Calculated properties

Formula; Space group; System; Functional; Remark; Result
beta-Ga2O3; C2/m; F on O's site next to Li on Ga's site, in its lowest form at each charge; r2SCAN; not checked against measurements; "relaxation volume in charge state -1 with the Fermi level at the valence band maximum 0.4 Å³; relaxation volume for q = -1, E_F at the CBM -6.8 Å³; biaxial strain coefficient of the formation energy ((001) plane, tensile strain positive) in charge state -1, Fermi energy at the valence-band maximum -7 meV/%; strain derivative of the defect formation energy under uniaxial tension along [100], charge state -1, Fermi level at the VBM -1 meV/%"
4H-SiC; P6₃mc; Fᵢ-B_C pair, minimum-energy configuration at every charge state; r2SCAN; not checked against measurements; "relaxation volume in charge state +1 with the Fermi level at the valence band maximum 13.8 Å³; relaxation volume for q = +1, E_F at the CBM 14.2 Å³; biaxial strain coefficient of the formation energy ((001) plane, tensile strain positive) in charge state +1, Fermi energy at the valence-band maximum -227 meV/%; dE_f/dε for uniaxial stress ∥ [100] (ε > 0 in tension, q = +1, E_F = E_VBM, min. over orientations) -130 meV/%; formation energy change per unit tensile strain under [100] uniaxial stress, highest value over orientations, q = +1, E_F at the valence band maximum -71 meV/%"
alpha-quartz SiO₂; P3₂21; Re_Si, minimum-energy configuration at every charge state; r2SCAN; not checked against measurements; V_rel (q = 0) 13.4 Å³
beta-Si₃N₄; -; Cd_Si, minimum-energy configuration at every charge state; HSE06; not checked against measurements; "relaxation volume in charge state -2 with the Fermi level at the valence band maximum 16.1 Å³; relaxation volume for q = -2, E_F at the CBM 11.6 Å³; biaxial strain coefficient of the formation energy ((001) plane, tensile strain positive) in charge state -2, Fermi energy at the valence-band maximum -362 meV/%; dE_f/dε for uniaxial stress ∥ [100] (ε > 0 in tension, q = -2, E_F = E_VBM, min. over orientations) -150 meV/%; formation energy change per unit tensile strain under [100] uniaxial stress, highest value over orientations, q = -2, E_F at the valence band maximum -45 meV/%"
wurtzite AlN; P63mc; Se on N's site, in its lowest form at each charge; HSE06; not checked against measurements; "relaxation volume in charge state +1 with the Fermi level at the valence band maximum 15.6 Å³; relaxation volume for q = +1, E_F at the CBM 22.6 Å³; biaxial strain coefficient of the formation energy ((001) plane, tensile strain positive) in charge state +1, Fermi energy at the valence-band maximum -215 meV/%; strain derivative of the defect formation energy under uniaxial tension along [100], charge state +1, Fermi level at the VBM -76 meV/%"
c-BN; -; V_N-As_N pair, minimum-energy geometry along the jump path; r2SCAN; not checked against measurements; "relaxation volume in charge state +1 with the Fermi level at the valence band maximum 11.9 Å³; relaxation volume for q = +1, E_F at the CBM 12.4 Å³"
CaAl₂; Fd3̄m; Ca_Al; r2SCAN; -; "relaxation volume in a 192-site supercell 24.0 Å³; shortest defect–Al distance 2.95 Å; Bader charge of the Ca defect atom 1.06 e"
fcc Ir; -; V_Ir-Co_Ir pair, minimum-energy geometry along the jump path; RPBE; the same calculation in PBEsol missed its lab check; relaxation volume -7.9 Å³